Computed values

Formula & Symmetry & System & Theory & Result \\
\hline
Rb4CdP2 & R-3m & temperature: 300 & Boltzmann equation in PET-MAD, on a structure that the potential relaxed and DFT didn't & wave-like tunneling fraction of κ_L at 300 K from the Boltzmann transport equation with a machine learning potential 12 %; 4-phonon scattering normalised by total scattering for heat-transporting modes at 300 K (phonon Boltzmann equation, MLFF) 15 %; phonon mean free path at 50% cumulative lattice thermal conductivity at 300 K (BTE, machine-learning potential) 12.5 nm \\
CaTh2N2F4 & I4/mmm & temperature: 300 & Boltzmann equation in PET-MAD, on a structure that the potential relaxed and DFT didn't & wave-like tunneling fraction of κ_L at 300 K from the Boltzmann transport equation with a machine learning potential 9 %; 4-phonon scattering normalised by total scattering for heat-transporting modes at 300 K (phonon Boltzmann equation, MLFF) 9 %; phonon mean free path at 50% cumulative lattice thermal conductivity at 300 K (BTE, machine-learning potential) 4.4 nm \\
NaScO2 & R-3m & temperature: 300, grain: 20 & Boltzmann equation in PET-MAD, on a structure that the potential relaxed and DFT didn't & wave-like tunneling fraction of κ_L at 300 K from the Boltzmann transport equation with a machine learning potential 2 %; 4-phonon scattering normalised by total scattering for heat-transporting modes at 300 K (phonon Boltzmann equation, MLFF) 11 %; phonon mean free path at 50% cumulative lattice thermal conductivity at 300 K (BTE, machine-learning potential) 13.5 nm; mean phonon thermal conductivity κ_ph at 300 K and 20 nm grain size from the Boltzmann transport equation with a machine-learned interatomic potential 6.38 W/m·K \\
La2TeF4 & R-3m & temperature: 300 & Boltzmann equation in PET-MAD, on a structure that the potential relaxed and DFT didn't & wave-like tunneling fraction of κ_L at 300 K from the Boltzmann transport equation with a machine learning potential 10 %; 4-phonon scattering normalised by total scattering for heat-transporting modes at 300 K (phonon Boltzmann equation, MLFF) 8 % \\